Computed values

MACE-MPA-0 (machine-learned potential) gives Ga4Cu3NiCa2 (P-4m2, No. 115) a formation energy of -0.3 eV per atom. GW (G0W0@HSE06) predicts that GeCl3 (R-3, No. 148) (at 1 GPa) has a computed band gap of 6.9 eV. CAM-B3LYP gives Hg3SSe2 (P3m1, No. 156) (-1% uniaxial strain along [0001]) a computed smallest direct gap of 2.261 eV. DFT-PBEsol gives CrUBa2O6 (Fm-3m, No. 225) a shear modulus (Hill average) of 77.27 GPa, a Young's modulus (Hill average) of 198.8 GPa, a Poisson's ratio (Hill average) of 0.286, a longitudinal speed of sound in a polycrystal of 5.733 km/s, a transverse speed of sound in a polycrystal of 3.139 km/s and an elastic Debye temperature of 432.4 K. GW (G0W0@HSE06) gives In2Ga2B4AsP7 (P1) (P1 order with 32% unlike pairs) (remark: doubtful: a label or description may not fit the structure that was computed) a computed band gap of 1.1 eV. DFT-HSE06 predicts that NiSr3Sb2O9 (P-3m1, No. 164) has a magnetic moment of 0.1 μB per atom. DFT-HSE06 gives chalcopyrite AGS (I-42d, No. 122) (-1.6% biaxial strain in the (110) plane) a lattice constant a of 5.762 Å, a lattice constant c of 10.29 Å, a density of 4.704 g/cm³, a mean distance to the nearest neighbour of 2.342 Å, a shortest distance from S to its first shell of neighbours of 2.275 Å and a longest distance from S to its first shell of neighbours of 2.564 Å. In the lab, unstrained AgGaS2 (chalcopyrite, I-42d) shows a = 5.75 Å (300 K). In the lab, unstrained AgGaS2 (tetragonal, I-42d) shows a density of 4.701 g/cm³ (single crystal). DFT-r2SCAN predicts that Ti3CrC4 (Cmmm) has a magnetic moment of 0.2 μB per atom.